Crystal  System  Method  Remark  Transition level above valence band of amorphous Si3N4 (+1/0) [eV]
Si dangling bond (backed by three N) near the interface of SiO2 on Si3N4 (model 2)  2.4 Å into the a-Si3N4 from interface 2  r2SCAN meta-GGA  one site in one model; the glass itself may hold the carrier; the same calculation in HSE06 missed its lab check  0.41